Computed values

DFT-r2SCAN predicts that HfW2TiO8 (Cmmm) (uniaxial ε_[001] = +1%, ε⊥ = 0) has a density of states within about 0.4 eV of the Fermi level of 0.381 states/eV per atom, an energy relative to the unstrained cell of 1.456 meV/atom and a uniaxial stress, positive in tension of 4.533 GPa. revTPSS predicts that Ti4Nb3Al9 (P4/mmm) (ε_biax = -3% in the (001) plane) (remark: doubtful) has an energy relative to the unstrained cell of 22.98 meV/atom. DFT-PBE predicts that Ag2CdPb (Fm-3m) has a formation energy of 0.08 eV/atom. DFT (LDA) gives ordered Cd0.8Hg0.2Se (Cm) a theoretical band gap of 0.00 eV. PET-OMAD-S (machine-learned potential) gives ordered Hf0.5Ti0.5Ge (Pmma) (remark: without LO-TO splitting) a highest zone-center phonon frequency of 275 cm-1. DFT-PBE predicts that YMn2Ge2C (P4/mmm) (+0.75% shear strain between [100] and [001]) has a density of states within about 0.2 eV of the Fermi level of 0.636 states/eV per atom, a spin polarisation near the Fermi level of -21.97 %, a largest spin moment on one atom of 0.631 μB, an energy relative to the unstrained cell of 0.197 meV/atom and a shear stress of 0.594 GPa. DFT-r2SCAN gives CaCuP (P63/mmc) (+0.75% biaxial strain in the (0001) plane) (remark: doubtful: the gap is so narrow that the bands may be crossed or inverted) a theoretical smallest direct gap of 1.083 eV. PET-OMAD-S (machine-learned potential) predicts that ordered Hf0.5Ti0.5O2 (C2/m) (-1.5% strain applied along the [010] axis) has an energy relative to the unstrained cell of 2.120 meV/atom and a uniaxial stress, positive in tension of -3.458 GPa. DFT-r2SCAN predicts that marcasite-type RuAs2 (Pnnm) (remark: without LO-TO splitting) has a highest zone-center phonon frequency of 303 cm-1. r2SCAN+rVV10 gives Th2N2BrCl (P21/m) (-1.5% biaxial strain in the (001) plane) (remark: doubtful) a hole mass (harmonic mean over directions) of 1.150 m_e. DFT-PBE gives TiSiC2 (P3m1) (ε_biax = +3.6% in the (0001) plane) a lattice constant a of 3.312 Å, a lattice constant c of 20.94 Å, a density of 3.338 g/cm³, a mean distance to the nearest neighbour of 1.962 Å, a shortest distance from Si to its first shell of neighbours of 1.894 Å and a longest distance from Si to its first shell of neighbours of 2.005 Å. rev-vdW-DF2 gives ordered W0.5Mo0.5O3 (Pmn21) (ε_biax = -1% in the (010) plane) a mean electron effective mass of 0.67 m_e. PET-OMat-S (machine-learned potential) gives MnFe2Ni9 (P4/mmm) a bulk modulus of 168 GPa. DFT-r2SCAN predicts that Ru5Pt3 (P-6m2) (ε_biax = +2% in the (0001) plane) (remark: doubtful) has an energy relative to the unstrained cell of 18.38 meV/atom. DFT-r2SCAN gives K2Sn2Se5 (C2/c) (external pressure of 4.5 GPa) a longest distance from K to its first shell of neighbours of 4.045 Å and a change in volume of -13.18 %. DFT-PBE gives ordered W0.75Mo0.25O3 (P4) (+1% strain applied along the [001] axis) an energy relative to the unstrained cell of 0.549 meV/atom and a uniaxial stress, positive in tension of 1.117 GPa. DFT (LDA) gives Cs3Bi (Fm-3m) a volume of 44.7 Å³/atom. PBEsol+D3 gives Cd2SeTe (P3m1) (remark: doubtful: the gap is so narrow that the bands may be crossed or inverted) a theoretical smallest direct gap of 0.108 eV. PET-OMat-S (machine-learned potential) gives GaSb2BBi4 (P3m1) a formation energy of 0.42 eV/atom. MACE-MPA-0 (machine-learned potential) gives Mg2Cd6S3Se5 (Cm) a formation energy of -0.80 eV/atom. HSE06@PBE predicts that LiBiHf2O6 (C2/m) (-0.8% biaxial strain in the (001) plane) has a theoretical smallest direct gap of 4.253 eV. PBE+U gives Sr3Cr2Ge4O14 (P1) a formation energy of -2.44 eV/atom. GLLB-SC gives NaBiF6 (Fm-3m) (on the lattice of NaSbF6) (remark: doubtful: the pseudopotential, basis or grid may have caused an error) a mean electron effective mass of 2.72 m_e. PET-OMAD-S (machine-learned potential) gives PtCoTe2 (R-3m) a volume of 21.6 Å³/atom. non-SCC DFTB (tight binding) gives SiO2 (Pnma) (external pressure of 8 GPa) (remark: doubtful: it includes the strain energy of another functional's geometry) an enthalpy relative to the Ibam structure of -449.0 meV/atom. rev-vdW-DF2 predicts that W5Ge3 (P63/mcm) (ε_biax = +2.25% in the (0001) plane) has a density of states within about 0.4 eV of the Fermi level of 0.716 states/eV per atom. DFT-r2SCAN gives Cu2FeF5 (C2/c) a net magnetic moment of 0.62 μB/atom. DFT-PBEsol predicts that AuCuIn8 (C222) (ε_biax = -4.5% in the (001) plane) has a theoretical band gap of 0.00 eV. SCAN gives Zr2NbAl9 (C2/m) (on the lattice of Ti2NbAl9) a theoretical band gap of 0.00 eV. DFT-PBEsol gives CoAgRu2 (P6/mmm) a net magnetic moment of 1.10 μB/atom. DFT-r2SCAN predicts that KYHf2O6 (P4/mmm) has a formation energy of -3.53 eV/atom. DFT-r2SCAN predicts that InBNSb (P3m1) ((11-20)-plane biaxial strain: +1.5%, cell clamped out of plane) (remark: doubtful: it includes the strain energy of another functional's geometry) has an energy relative to the unstrained cell of 3.056 meV/atom.